| Crystal | Symmetry | Case | Theory | Remark | Result |
|---|---|---|---|---|---|
| N adatom on clean InP(110) | - | adsorbate surface density 0.68 × 10¹⁸ m⁻² | HSE06-D3//r2SCAN+rVV10 | the same calculation in r2SCAN+rVV10 missed its lab check; a bond of the surface opens | adsorption energy (negative if bound) -3.13 eV; adsorption energy (against half a free N2 molecule) 1.77 eV |
| TiAlN2 | No. 141 | interstitial H (H_i) diffusion, along [001], the slowest diffusion direction, tunneling neglected | PBEsol + harmonic transition-state theory on rescaled r2SCAN geometries and vibrations | not checked against measurements; most of the impurity would be trapped at vacancies, so a measured diffusivity would be lower | log10 of the diffusivity in m²/s (100 °C) -9.9; log10 of the diffusivity in m²/s (400 °C) -8.4; log10 of the diffusivity in m²/s (800 °C) -7.7; activation energy of diffusion (Arrhenius slope at 400 °C) 0.24 eV; log10 of the diffusion prefactor D0 in m²/s (400 °C) -6.5 |
| gaseous IrHCl3⁻ | - | singlet, anion of: trichlorohydridoiridium | r2SCAN-D4//ωB97X-D3(BJ) | - | electronic energy of the triplet relative to the singlet 0.15 eV |
| coherently strained W film on clean Ti-terminated TiN(111) | - | 1 ML | r2SCAN+rVV10 | the slab's magnetism may be an artefact | work function 5.08 eV; shortest distance from the first layer to substrate Ti 2.68 Å; Bader charge per atom of the first layer -0.57 e; magnitude of the top layer's Hirshfeld spin moment per atom 0.00 μB; top layer's d-band centre relative to the Fermi level 0.40 eV |
| SiBr4 on Si-terminated HfSi(210) (b < c < a setting) | - | - | rev-vdW-DF2 | - | zero-point energy change on adsorption 0.01 eV; net Bader charge on the adsorbate -0.22 e; work function change on adsorption (one adsorbate per 1.07 nm²) -0.31 eV; highest harmonic wavenumber of the adsorbate 457 cm-1 |
| atomic nitrogen overlayer on the cobalt (0001) surface | - | simulation cell of 0.85 nm² in the surface plane | harmonic free energies on rev-vdW-DF2 | not checked against measurements; rough, and ignores reactions | equilibrium coverage (200 °C, under 10 Pa of N2) 0.0 per nm²; equilibrium coverage (300 °C, under 10 Pa of N2) 0.0 per nm²; equilibrium coverage (400 °C, under 10 Pa of N2) 0.0 per nm² |
| the reaction NH3* + Cl* → NH2* + HCl* on Al-terminated RuAl(100) | - | - | harmonic transition-state theory on r2SCAN+rVV10//rev-vdW-DF2 | the same calculation in rev-vdW-DF2 missed its lab check on barriers; a lower minimum lies just before the saddle | log10 of the forward rate constant in s⁻¹ (200 °C, per site at unit coverages) -5.2; log10 of the forward rate constant in s⁻¹ (300 °C, per site at unit coverages) -2.1; log10 of the forward rate constant in s⁻¹ (400 °C, per site at unit coverages) 0.0 |
| the aqueous conversion of [Ce(C2H3O2)(H2O)7]²⁺ (tricapped trigonal prismatic, doublet, ligand bound by 2 carboxyl O) to [Ce(C2H3O2)(H2O)8]²⁺ (capped square antiprismatic, doublet, ligand bound by 1 carboxyl O) | - | balanced by liquid water; ligand, in any protonation state: acetate | r2SCAN-D4/SMD//B3LYP-D4 with no outer waters | not checked against measurements; Ce's f orbital was held fixed, which can move it by several kJ/mol | standard Gibbs energy change at 25 °C -1.5 kJ/mol |
| Al,Ce-codoped polar orthorhombic (Pca2_1) HfO2 with Al on 6.25% and Ce on 3.12% of the cation sites and compensating vacancies on 1.56% of the O sites | - | stress-free, one Hf29Al2CeO63 SQS, homogeneous ferroelectric reversal, oxygen shifting across the cation planes via the Pbcm phase | HSE06 on r2SCAN+rVV10 geometries | includes an atom's hop to another site | calculated band gap (at the transition state) 3.6 eV |
| 4H-silicon carbide | - | vacant C site (Vac_C), 4H polytype, charge -2, on the C site with 4 Si at 1.89 Å, atom: Si with 3 C at 1.90 to 1.97 Å and 1 Si at 2.46 Å, 1.9 Å from the defect | r2SCAN ΔSCF | such values missed their lab check; the frozen core may make Si's shifts 10 to 20% too large | core-level Si 2p binding-energy shift (relative to the same site in the perfect crystal) -1.73 eV; core-level Si 2p binding-energy shift (relative to the mean over Si's sites in the perfect crystal) -1.71 eV; initial-state part of the Si 2p shift (relative to the same site in the perfect crystal) -1.37 eV; final-state (screening) part of the Si 2p shift (relative to the same site in the perfect crystal) -0.36 eV |
| reaction cyclo[C(CH3)(SiH3)CHCHCHCH]* → (MeCp)* + SiH3* on Sc/Si-terminated ScSi(010) (axes c < a < b) | - | - | rev-vdW-DF2 | not checked against measurements; the program warned about an electronic state | reaction energy (each species adsorbed separately) -1.20 eV |
| SiF3I on the Si-terminated (111) surface of C54-phase TiSi2 | - | - | r2SCAN+rVV10//rev-vdW-DF2 | the same calculation in rev-vdW-DF2 missed its lab check | adsorption energy (negative if bound) -0.34 eV; formation energy (against HF(g), SiH4(g), HI(g) and H2(g)) -5.08 eV |
| amorphous oxide with a metal composition of In:Ga:Zn = 4:2:3 | - | O atom (bonded to 2 In and 1 Ga; 3.35 Å from the defect) at an O vacancy (charge +2; the missing O was bonded to 4 In; nearest metals In at 2.3 Å, In at 2.3 Å, In at 2.6 Å, In at 2.6 Å and In at 3.3 Å) | r²SCAN | such values missed their lab check; a learned potential made the glass | quadrupole coupling C_Q of ¹⁷O 4.69 MHz; field-gradient asymmetry η 0.35 |
| clean W(110) surface | - | Pt atom (in C8H13Pt; bonded to 4 C, and to 4 W of the surface) of reacted Pt(MeCp)Me3 (split into C8H13Pt (on W) and CH3 (on W)), adsorbed at a surface density of 0.88 × 10¹⁴ per cm² | r2SCAN on r2SCAN+rVV10 geometries | other products may be lower | Bader charge of Pt (ground state) -0.32 e; Bader charge of Pt (with the core hole, counting its charge) -0.27 e; adsorbate's gain of Bader electrons with the core hole (which overstates the charge transfer) 0.90 |
| LaF3 (0001) surface | - | reaction La* + 3 F* + DME(g) → La vacancy + LaF3(DME)(g) (DME = 1,2-dimethoxyethane) at a top La atom (originally bonded to 9 F), lateral cell area of 1.33 nm² | ωB97M-V//r2SCAN+rVV10 | not checked against measurements | overall reaction energy per atom removed 4.93 eV |
| amorphous InGaZnO4 (a-InGaZnO4) | - | O atom (bonded to 2 In and 2 Zn; 3.19 Å from the defect) at an O vacancy holding one H (charge -1; as H on metal; the missing O was bonded to 2 In and 2 Zn; nearest metals In at 2.0 Å, Zn at 2.0 Å, In at 2.5 Å, Zn at 2.8 Å and Ga at 3.6 Å) | HSE06 on r2SCAN geometries | such values missed their lab check; a learned potential made the glass; it may ionize in a larger cell; metals trap two of the electrons, and in HSE06 such forms are almost never as stable as charge +1 | quadrupole coupling C_Q of ¹⁷O -3.27 MHz |
| oxygen vacancy with 2 incorporated fluorine atoms near the interface of amorphous SiO2 on amorphous InGaZnO4 | - | z = 5.6 Å into amorphous SiO2, with z = 0 at interface 1 | HISS | one site in one model; not checked against measurements | passivation reaction energy (negative if exothermic) exchanging atoms with F2 molecules (Fermi level at mid-gap of amorphous InGaZnO4) -4.48 eV; passivation reaction energy (negative if exothermic) from 2 HF, releasing H2 (Fermi level at mid-gap of amorphous InGaZnO4) 1.60 eV |
| gallium nitride (GaN) | No. 186 | (0001) I1 intrinsic stacking fault, at an electron carrier density ne of 2×10^20 cm^-3 | r²SCAN | not checked against measurements | fault energy 23.1 mJ/m² |
| an extra Au atom in amorphous As2Se3 | - | mean over cells' lowest sites | PBEsol on r2SCAN geometries | not checked against measurements; a learned potential made the glass; the guest binds to a flaw of the glass in some cells | transition level above valence band (+1/-1) 0.59 eV |
| a-Al2O3 (7.2 OH/nm²) | - | reaction Mo(CO)6 → Mo(CO)5* + CO at a full inhibitor layer of aniline (bound by aniline + OH* → C6H6N* + H2O; 4.5 per nm²), less one molecule per cell,, at a gas pressure of 10 Pa, in a 1.11 nm² simulation cell | transition-state theory on optB88-vdW//r2SCAN+rVV10 | not checked against measurements; no saddle was found; one patch of a glass that a learned potential made; the products lie above the transition state; the slab has a lower form; with estimated vibrations | log10 of the net rate per site in s⁻¹, ignoring competing reactions (150 °C) -21.6; log10 of the net rate per site in s⁻¹, ignoring competing reactions (250 °C) -17.4; log10 of the net rate per site in s⁻¹, ignoring competing reactions (350 °C) -14.6 |
| SiO2 (amorphous, low density) | - | one Ne atom | transition-state theory on PBE0-D3(BJ) on r2SCAN+rVV10 geometries | not checked against measurements; the glass is a bond-switching model; may be far too high, as there is hardly a barrier; uncertain by an order of magnitude or more; a real film may be far more permeable; in some cells the barrier is only a lower bound for its path, or a lower path may be missing, or the top is approximate, as no saddle converged | log10 of the permeability in mol/(m s Pa) (dilute gas, 25 °C, median over 5 cells) -12.0; log10 of the permeability in mol/(m s Pa) (dilute gas, 200 °C, median over 5 cells) -12.2; log10 of the permeability in mol/(m s Pa) (dilute gas, 400 °C, median over 5 cells) -12.2; log10 of the permeability in mol/(m s Pa) (dilute gas, 900 °C, median over 5 cells) -12.3 |
| the gas-phase dissociative ionization e⁻ + IF5 → IF4⁺ + F + 2 e⁻ | - | - | r2SCAN-D4//ωB97X-D3(BJ) | not checked against measurements | thermochemical threshold energy at 0 K 13.52 eV |
| amorphous In-Zn oxide (In:Zn = 1:1) | - | O atom (bonded to 2 In and 3 Zn; 3.11 Å from the defect) at an O vacancy holding one H (charge +1; as H on metal; the missing O was bonded to 3 In and 1 Zn; nearest metals In at 2.0 Å, In at 2.3 Å, In at 2.5 Å, Zn at 2.6 Å and Zn at 2.6 Å) | LAK on r2SCAN geometries | such values missed their lab check; a learned potential made the glass | quadrupole coupling C_Q of ¹⁷O 0.70 MHz |
| CCHCHCHC* + O* -> CCHCHCC* + OH* on Ru (10-15) | - | - | RPBE//rev-vdW-DF2 | - | activation barrier from the separately adsorbed reactants 1.85 eV |
| amorphous oxide with a metal composition of In:Ga:Zn = 1:1:2 | - | O atom (bonded to 1 In, 1 Ga and 1 Zn at 1.83 to 2.03 Å), defect-free, melt-quenched sample 6 | r²SCAN | such values missed their lab check; a learned potential made the glass | quadrupole coupling C_Q of ¹⁷O 5.19 MHz; field-gradient asymmetry η 0.66 |
| InCl3-adsorbed hydroxylated wurtzite ZnO(0001) slab with 5.6 bridging OH/nm² | - | associative (non-dissociative) adsorption at 0.92 nm⁻² | r2SCAN+rVV10 | the slab has an unscreened polarization field; a bond of the surface opens | deformation energy of the surface 2.69 eV; deformation energy of the adsorbate 1.54 eV; interaction energy of the deformed adsorbate and surface -7.89 eV; nonlocal dispersion term of the adsorption energy -0.41 eV; zero-point energy change on adsorption 0.03 eV; highest harmonic wavenumber of the adsorbate 371 cm-1 |
| ionizing collision of an electron with a free BF(NH3) molecule producing B(NH3) + F⁺ + 2e | - | - | B2GP-PLYP-D3(BJ)//ωB97X-D3(BJ) | not checked against measurements | thermochemical threshold energy at 0 K 24.61 eV |
| clean Ir(111) surface | - | surface Ir atom (bonded to H and 9 Ir; 0.1 Å above the adsorbate-free surface's top heavy atom) beside the adsorbed product of the step H2O → OH* + H* (H2O dissociates at a bond to H), adsorbed at a surface density of 0.98 × 10¹⁴ per cm² | r2SCAN+rVV10 | the product may have lower forms | bond length Ir-H 1.59 Å; shortest bond length Ir-Ir 2.68 Å; longest bond length Ir-Ir 2.75 Å |
| platinum (Pt) | No. 225 | decohesion at a (111) layer of interstitial hydrogen atoms, 3.72 H atoms/nm² (1 per 4 primitive surface cells), charge-neutral supercell, cleaved between atomic layers 2.27 Å apart, H on the relaxed cleavage surface | r²SCAN | a lower, probably false magnetic state was set aside | work function (of the face with H) 5.5 eV |
| amorphous oxide with a metal composition of In:Ga:Zn = 1:3:6 | - | Zn atom (with a share of the trapped electrons; neighbours O at 1.95, 1.96 and 2.37 Å; nearest metal Zn at 2.58 Å; 3.72 Å from the defect) at an O vacancy holding one H (charge -1; as H on metal; the missing O was bonded to 2 Ga and 2 Zn; nearest metals Ga at 1.8 Å, Ga at 2.2 Å, Zn at 2.4 Å, Zn at 2.6 Å and Zn at 2.9 Å) | HSE06 ΔSCF on r2SCAN geometries | not checked against measurements; a learned potential made the glass; metals trap two of the electrons, and in HSE06 such forms are almost never as stable as charge +1; without the cell's charged background, about 0.2 eV higher per unit of positive charge | core-level Zn 2p binding-energy shift (relative to its element's mean in the defect-free film) 0.05 eV |
| beta-silicon nitride | - | C–O defect pair (C_N–O_i), lowest-energy configuration for each charge state | r²SCAN | not checked against measurements | lowest principal value of the elastic dipole (positive if it expands the crystal) (charge -1, Fermi level at the valence band top) -0.2 eV; middle principal value of the elastic dipole (positive if it expands the crystal) (charge -1, Fermi level at the valence band top) 6.8 eV; highest principal value of the elastic dipole (positive if it expands the crystal) (charge -1, Fermi level at the valence band top) 13.9 eV |
| clean Cu(111) surface | - | reaction HfCp(NMe2)3 → Hf(C5H5)(NMe2)2* + NMe2* (HfCp(NMe2)3 = (cyclopentadienyl)tris(dimethylamido)hafnium) at a full inhibitor layer of 2,2,6,6-tetramethyl-3,5-heptanedione (enol) (bound by Hthd → C11H19O2* + ½ H2; 1.3 per nm²), lateral cell area: 1.48 nm² | r2SCAN+rVV10 | an unconfirmed saddle; the inhibitors move aside, over an unknown barrier | reacting Hf-N distance at the transition state 2.93 Å; reacting Hf-Cu distance at the transition state 3.19 Å; reacting N-Cu distance at the transition state 1.99 Å |